Computed values

AgLiCdSiSe3S (space group P1) / hybrid DFT (HSE06) / ΔH_mix relative to AgLiCdSiS4 (I-4) and AgLiCdSiSe4 (I-4): 2.134 meV/atom